Calculated properties

formula  space group  case  functional  remark  result
O vacancy in the interfacial region of orthorhombic Hf0.5Zr0.5O2(100) on amorphous SiO2  -  0.3 Å into the orthorhombic Hf0.5Zr0.5O2 from interface 2, total charge 0, reaction: the O vacancy + H2 → 2 H on its cations  HSE06 + transition-state theory with a kT/h prefactor  one path at one site in one model; an end point may not be fully relaxed; not checked against measurements  common logarithm of the forward rate coefficient in s⁻¹, with zero-point correction, at 125 °C 0.3; common logarithm of the forward rate coefficient in s⁻¹, with zero-point correction, at 400 °C 5.7; common logarithm of the zero-point-corrected back-reaction rate in s⁻¹ at 125 °C -4.1; common logarithm of the zero-point-corrected back-reaction rate in s⁻¹ at 400 °C 3.1
abstraction reaction SiH2Cl2 + GeH3 → SiH2Cl + GeH3Cl in the gas phase  -  -  transition-state theory with Eckart tunneling on r2SCAN-D4//ωB97X-D3(BJ)  -  log10(k∞/cm³ molecule⁻¹ s⁻¹) at 100 °C -24.8; log10(k∞/cm³ molecule⁻¹ s⁻¹) at 200 °C -22.4; log10(k∞/cm³ molecule⁻¹ s⁻¹) at 300 °C -20.8; log10(k∞/cm³ molecule⁻¹ s⁻¹) at 400 °C -19.6
amorphous Ga-Zn-O with Ga:Zn = 5:1  -  Ga atom (bonded to 4 O; 2.94 Å from the defect) at interstitial H (charge -1; as H on metal; nearest metals Ga at 1.5 Å, Zn at 2.1 Å, Ga at 2.5 Å, Ga at 2.8 Å and Ga at 2.9 Å)  r2SCAN  not checked against measurements; a learned potential made the glass; usually not the lowest form at this charge; without the cell's charged background, about 0.2 eV higher per unit of positive charge; with the core hole its sign may differ  ΔEB(Ga 1s, initial state) with respect to the pristine-film Ga average -0.21 eV; initial-state Ga 1s core-level shift (CLS) from the same atom's binding energy in the pristine structure 0.11 eV
InGaZnO4  P2/m  Sn–N complex (Sn_{In}–N_{O}), In and O sites in an ordered cation arrangement, the In site with 6 O neighbours (mean distance 2.19 Å), the O site with 3 In + 1 Zn (mean distance 2.12 Å), net moment of 2 μB in charge state +2 and 1 μB in charge state +1, taking the metastable configuration of charge state +1  DD-r2SCAN + one-dimensional multiphonon theory with HSE06 coupling  one charge is never the lowest (negative U); the pair isn't bound at some charges; from an extrapolated curve; other routes probably dominate; depends on where the coupling is taken; such values missed their lab check badly, and real capture can be far faster  direct multiphonon electron capture cross-section at 300 K, charge state +2 1.2e-22 cm²
hydroxylated monoclinic HfO2(-111), with 2.3 terminal OH and 2.3 bridging OH per nm²  -  C atom (in C8H19N2OW; bonded to N and 3 C; one of 2 alike) of the adsorbed product of the step O-W(NtBu)2(NMe2)* + H2O → O-W(NtBu)2(OH)* + HNMe2 (earlier: W(NtBu)2(NMe2)2 binds at O-H and loses NMe2 as HNMe2), coverage 0.76 per nm²  r2SCAN on r2SCAN+rVV10 geometries  the product may have lower forms  ground-state Bader charge of C 0.39 e; q_Bader(C) with the core hole (hole charge included) -0.68 e; increase in the adsorbate's Bader electron population with the core hole (an overestimate of the charge transfer) 0.18; max–min spread in initial-state C 1s chemical shifts among like atoms 0.31 eV
amorphous In-Ga-O with In:Ga = 1:5  -  O atom (neighbours Ga at 1.85 Å (which has 4 O), Ga at 1.88 Å (4 O), Ga at 1.97 Å (4 O); 2.48 Å from the defect) at an O vacancy (charge +2; the missing O was bonded to 4 Ga; nearest metals Ga at 2.1 Å, Ga at 2.3 Å, Ga at 2.4 Å, Ga at 2.7 Å and Ga at 3.1 Å)  r2SCAN  not checked against measurements; a learned potential made the glass; includes a lasting rearrangement of the glass; without the cell's charged background, about 0.2 eV higher per unit of positive charge; with the core hole its sign may differ  ΔEB(O 1s, initial state) with respect to the pristine-film O average 0.73 eV; initial-state O 1s core-level shift (CLS) from the same atom's binding energy in the pristine structure 0.81 eV
O-deficient site (V_O) with added N close to the a-HfO2/a-Al2O3 interface  -  0.1 Å into the a-Al2O3 from interface 1  r2SCAN  one site in one model; the defect moves or rebonds away from this site; a lower structure may be missing; includes a wider rearrangement of the stack; not checked against measurements  dissociation energy for release of a free N atom, defect charge q = +2 in both initial and final states 1.64 eV; binding energy Eb referenced to an isolated N atom, positive for a bound state, for the Fermi level at the middle of the amorphous HfO2 band gap 3.75 eV
the reaction Ru(chd)(CO)* → Ru(CO)* + chd* on Al/Ru-terminated RuAl(110)  -  chd: 1,3-cyclohexadiene  harmonic transition-state theory on optB88-vdW//rev-vdW-DF2  the same calculation in rev-vdW-DF2 missed its lab check on barriers; the saddle has no imaginary mode on a rigid slab; close to its periodic image, so may depend on the cell's size; DFT didn't follow the whole path  log10(kf/s⁻¹) at 200 °C 0.2; log10(kf/s⁻¹) at 300 °C 2.2; log10(kf/s⁻¹) at 400 °C 3.7; 300 °C reverse rate constant per site at unit coverages, log10(k/s⁻¹) 7.7
clean AlN(10-10)  -  surface Al atom (bonded to 3 N, and to Cl of the adsorbate; 0.1 Å below the adsorbate-free surface's top heavy atom; one of 3 alike) beside reacted Si2Cl6 (split into Cl4Si2 (on Al and N) and 2 × Cl (on Al)), coverage = 1.08/nm2  PBEsol ΔSCF on r2SCAN+rVV10 geometries  its lab check passed, but had no case like this; its calibration, in a metal, may not carry over; other products may be lower  binding energy Eb of the aluminum 2p3/2 level with respect to the vacuum level of the surface without adsorbates (calibrated to one measured line) 78.02 eV
vitreous Hf2Si2O5N2  -  one N2 molecule  PBE0-D3(BJ) on r2SCAN+rVV10 geometries  not checked against measurements; a learned potential made the glass; for the intact gas, which may also react with the glass; in some cells the barrier is only a lower bound for its path, or the gas is partly an ion, which semilocal DFT favours  median permeation barrier over 5 cells (highest point on the lowest-barrier path through the glass, relative to the free gas) 2.99 eV; overall diffusion barrier along the optimal minimum-energy path (MEP) through the glass, referenced to the lowest-energy site (5-cell median) 2.85 eV
CH3O* → CH3* + O* step on Al-terminated D0₂₃-ZrAl3(110)  -  -  optB88-vdW//rev-vdW-DF2  not checked against measurements  energy of reaction with all species adsorbed separately -1.06 eV
oxygen interstitial near the heterointerface of an amorphous HfO2 film on amorphous InGa3Zn2O8  -  depth of 0.7 Å in amorphous HfO2 from interface 1, 1 O neighbor(s) in charge state +2, 2 Hf and 2 Zn neighbor(s) in charge state -2  HSE06  one site in one model; a metastable level; includes a wider rearrangement of the stack; not converged with the cell's size; this method missed its lab check; includes rebonding  mass-weighted distortion ΔQ (0/-1) 6.2 amu^½ Å
NiAl  Pm-3m  Nb diffusing by the vacancy mechanism, substitutional on the Ni site, paired with V_Ni  optB86b-vdW on r2SCAN geometries  not checked against measurements; an upper bound; activation energies built on it missed their lab check  migration barrier in all three dimensions 2.50 eV; peak energy of the highest impurity–vacancy exchange step, measured from the most strongly bound impurity–vacancy pair 1.53 eV
MoF5 on Si-terminated Mo3Si(110) with 17.7 Mo atoms per nm² preadsorbed  -  periodic surface cell of 1.35 square nanometres  rev-vdW-DF2  an adsorbed state may be short-lived; it may split as it lands  shortest molybdenum-molybdenum bond from adsorbate to surface 2.83 Å; shortest F–Mo bond length between adsorbate and surface 1.97 Å; length of the longest Mo-F bond within the adsorbed species 2.32 Å
amorphous In-Zn-O with In:Zn = 1:5  -  Zn atom (bonded to 4 O; 3.99 Å from the defect) at interstitial H (charge -1; as H on metal; nearest metals Zn at 1.6 Å, In at 1.9 Å, Zn at 2.2 Å, Zn at 3.1 Å and In at 3.2 Å)  HSE06 on r2SCAN geometries  such values missed their lab check; a learned potential made the glass; usually not the lowest form at this charge; includes a lasting rearrangement of the glass  C_Q(⁶⁷Zn) 23.8 MHz
an O dangling bond (backed by three Hf) near the interface of amorphous HfO2 on monolayer MoS2  -  1.8 Å into the amorphous HfO2 from interface 1, total charge 0, reaction: O-H → bare O + H on a nearby anion  r2SCAN+rVV10 + transition-state theory with a kT/h prefactor  one path at one site in one model; not checked against measurements  common logarithm of the forward rate coefficient in s⁻¹, with zero-point correction, at 125 °C 6.0; common logarithm of the forward rate coefficient in s⁻¹, with zero-point correction, at 400 °C 9.0; common logarithm of the zero-point-corrected back-reaction rate in s⁻¹ at 125 °C 0.4; common logarithm of the zero-point-corrected back-reaction rate in s⁻¹ at 400 °C 5.7